Calculated properties

At the r2SCAN meta-GGA level, Fe4Mn (#69) shows a ρ of 7.64 g/cc, a formation energy with respect to competing phases of 86 meV atom⁻¹, an atomization energy per atom of 4.29 eV per atom and a density of states at the Fermi level of 0.78 per eV per atom.
According to r2SCANh, perovskite neodymium gallate has a formation energy from the elements of -2.96 eV per atom.
According to r2SCAN meta-GGA, Sn3TiO8 (#65) has a V/N of 11.7 Å^3/atom.
At the r2SCAN meta-GGA level, Hf3C2O (C2/m) shows a shear modulus of elasticity of 164 GPa and an elastic modulus of 399 GPa.
At the AMSET without the carriers' screening of phonons (r2SCAN's bands fitted to HSE06's, with spin-orbit coupling) level, hexagonal perovskite barium nickelate shows a relative contribution of polar optical phonons to electron scattering in the pure crystal at 600 K of 99 %, an n-type power factor anisotropy at 600 K (AMSET, best-axis peak over worst-axis value at the same doping) of 3.4, an n-type PF_max at 600 K (AMSET, best axis) of 6.6 μW/(cm K²), an n-type electrical conductivity from AMSET at a carrier density of 10¹⁹ cm⁻³ and T = 600 K of 1 S/cm and a μ_e (n = 10¹⁹ cm⁻³, 600 K, AMSET) of 1 cm2/V·s.
According to vdW-DF3-opt2, Sc5SbTe4 (R-3m) has a formation energy from the elements of -1.19 eV per atom.
At the HSE06 hybrid DFT level, Ti5La4Si4O22 (#12) shows a calculated VBM–CBM gap of 0.60 eV.
According to r2SCAN meta-GGA, PrAuSn (P63mc) has a formation energy from the elements of -0.92 eV per atom.